Calculated properties

thermal atomic layer deposition of TiSi2 from TiBr4 followed by SiH3N(CH3)2 on the Si/Ti-terminated (131) surface of C54-TiSi2 (indexed with a < b < c), doses: 10 Pa for 2 s then 100 Pa for 10 s, with 5 s purges by a mean-field microkinetic model on RPBE//rev-vdW-DF2 (worse than guessing on published processes) (remark: this model missed its lab check; saturation is unsure, as dense layers rebuild the surface; no growth of TiSi2, with solid SiC favoured; that may be false, as this functional puts deposition too far uphill) => net areal density of Si atoms added per cycle at 100 °C 0.00 atoms/nm², net areal density of Ti atoms added per cycle at 100 °C 0.00 atoms/nm²
thermal ALD of Ti5Si3 on Si/Ti-terminated Ti5Si3(0001) from Ti(C6H6)2, then SiHCl3, then H2, doses: 10 Pa for 2 s then 100 Pa for 10 s then 100 Pa for 10 s, with 5 s purges by a mean-field microkinetic model on RPBE//rev-vdW-DF2 (worse than guessing on published processes) (remark: this model missed its lab check; growth from the precursor alone may be false; the model has no sink for the precursor's carbon, so any that stays limits growth; some by-products' volatility is assumed; etching; that may be false, as this functional puts deposition too far uphill) => net areal density of Si atoms added per cycle at 200 °C -0.22 atoms/nm², net areal density of Ti atoms added per cycle at 200 °C -0.36 atoms/nm²
thermal ALD of TiSi on Si-terminated TiSi(210) (axes b < c < a) from Ti(CH3)2Cp2, then SiHCl3, then H2, doses: 10 Pa for 2 s then 100 Pa for 10 s then 100 Pa for 10 s, with 5 s purges by a mean-field microkinetic model on r2SCAN+rVV10//rev-vdW-DF2 (worse than guessing on published processes) (remark: this model missed its lab check; growth from the precursor alone may be false; the model has no sink for the precursor's carbon, so any that stays limits growth; some by-products' volatility is assumed; no growth of TiSi, with solid TiC favoured; that may be false, as this functional puts deposition too far uphill) => net areal density of Si atoms added per cycle at 100 °C 0.00 atoms/nm², net areal density of Ti atoms added per cycle at 100 °C 0.00 atoms/nm², net areal density of Si atoms added per cycle at 200 °C 0.00 atoms/nm², net areal density of Ti atoms added per cycle at 200 °C 0.00 atoms/nm², net areal density of Si atoms added per cycle at 300 °C 0.052 atoms/nm², net areal density of Ti atoms added per cycle at 300 °C 0.052 atoms/nm²
thermal ALD recipe for CoSi2 that doses cobalt 2,4-pentanedionate (Co(acac)2) and then SiH3Cl onto the Si-terminated CoSi2(111) substrate, doses: 10 Pa for 2 s then 100 Pa for 10 s, with 5 s purges, acac: acetylacetonate by a mean-field microkinetic model on optB88-vdW//rev-vdW-DF2 (worse than guessing on published processes) (remark: this model missed its lab check; growth from the precursor alone may be false; the model has no sink for the precursor's carbon, so any that stays limits growth; saturation is unsure, as dense layers rebuild the surface; no growth of CoSi2, with solid SiO2 favoured; that may be false, as this functional puts deposition too far uphill) => net areal density of Si atoms added per cycle at 400 °C 0.00 atoms/nm²